Computed values

CaScAu4 [No. 123], gold-site platinum (PtAu) (next to 5 Au, 4 Ca and 1 Sc), 1/16 substitution by PBEsol -> substitution energy E_sub 0.18 eV
SrFe2P4 [No. 139], phosphorus-site arsenic (AsP), 1/16 substitution by HSE06 -> substitution energy E_sub 0.69 eV
CdZnGeO4 [Imma], Hg substituting for Zn, 1 in 4 by LDA (remark: doubtful: it includes the strain energy of another functional's geometry) -> substitution energy E_sub 2.97 eV
D88 Zr5Si3, zirconium-site silver (AgZr) (8-fold site), 1/20 substitution by PBEsol -> substitution energy E_sub 2.08 eV